First-principles data

crystal & space group & theory & plasma frequency [eV] & rms Fermi velocity [×10⁵ m/s] & resistivity times mean free path [×10⁻¹⁶ Ω m²] & lowest plasma frequency [eV] & highest plasma frequency [eV] & resistivity times mean free path along best axis [×10⁻¹⁶ Ω m²] \\
\hline
monoclinic La4N4Y & No. 12 & r2SCAN meta-GGA & 2.73 & 3.94 & 27.7 & 2.31 & 3.37 & 19.0 \\